Simulation summary

When a (10-10)-oriented MoP surface (No. 194) (8.3 Å film) is calculated with PET-MAD-S 1.6 (machine-learned potential), the surface formation energy is 1.67 J m⁻².
We ran r2SCAN+D3(BJ)-ATM on the (100) surface of InGaSb2 (Pmn21) (8.9 Å film) and found that its surface formation energy is 0.56 J m⁻².
When a (010)-oriented Ca2AgGa surface (No. 38) (4.1 Å film) is calculated with PBE (remark: doubtful: it includes the strain energy of another functional's geometry), the surface formation energy is 0.82 J m⁻².
We ran PBEsol on a (11-20)-oriented InBP2 surface (No. 160) (7.3 Å film) and found that its surface formation energy is 0.25 J m⁻².
We ran PET-OMAD-S (machine-learned potential) on a (010)-oriented InGaAs2 surface (No. 8) (4.1 Å film) and found that its surface formation energy is 0.49 J m⁻².
We ran Stillinger-Weber (force field) on a (010)-oriented Zn4S3Se surface (No. 8) (9.6 Å film) and found that its surface formation energy is 1.10 J m⁻².
When a (010)-oriented W2GeSi3 surface (No. 38) (6.9 Å film) is calculated with PBEsol, the surface formation energy is 2.35 J m⁻².
We ran PBEsol on a (11-20)-oriented Mo2N surface (No. 166) (5.8 Å film) and found that its surface formation energy is 2.95 J m⁻².
We ran PBE+D3 on a (110)-oriented B3 AlAs surface (6.0 Å film) (remark: doubtful: it includes the strain energy of another functional's geometry) and found that its surface formation energy is 0.98 J m⁻².
When a (100)-oriented TiGeSi surface (No. 43) (3.7 Å film) is calculated with PET-OMat-S (machine-learned potential), the surface formation energy is 1.55 J m⁻².
When a (10-11)-oriented AuAg2 surface (No. 164) (7.2 Å film) is calculated with EAM (force field), the surface formation energy is 0.92 J m⁻².
When a (010)-oriented Hg2Zn3S4Se surface (No. 44) (5.9 Å film) is calculated with r2SCAN+D4 (remark: doubtful: it includes the strain energy of another functional's geometry), the surface formation energy is 0.52 J m⁻².